First-principles data

[hybrid DFT (HSE06)] Fr4Mg2SSe3 (No. 8): excess enthalpy over a mechanical mixture of Ibam Fr2MgS2 and Ibam Fr2MgSe2 = 0.645 meV atom⁻¹